Computed values

bare Ru(0001), reaction HfCp(OMe)3 → Hf(C5H5)(OMe)2* + OMe* (HfCp(OMe)3 = (cyclopentadienyl)trimethoxohafnium) at a full inhibitor layer of (dimethylamino)trimethylsilane (bound by SiMe3(NMe2) → SiC5H14N* + ½ H2; 1.9 per nm²), 1.57 nm² cell, gas at 10 Pa by transition-state theory on r2SCAN+rVV10 (remark: not checked against measurements; from a constrained structure, not a true saddle; the inhibitors move aside, over an unknown barrier; with estimated vibrations) => log10(A / s⁻¹) for the reaction from the adsorbed state at 250 °C 9.1, log10(k/s⁻¹) from the adsorbed state at 250 °C 11.0
bare TiN(100), reaction HfCl4 → HfCl3* + Cl* at a full inhibitor layer of butylphosphonic acid (bound by BuPO3H2 → PC4H10O3* + ½ H2; 5.6 per nm²), 1.78 nm² cell, gas at 10 Pa by transition-state theory on r2SCAN+rVV10 (remark: not checked against measurements; from a constrained structure, not a true saddle; its electronic state is in doubt; with estimated vibrations) => log10(A / s⁻¹) for the reaction from the adsorbed state at 250 °C 11.6, log10(k/s⁻¹) from the adsorbed state at 250 °C -61.4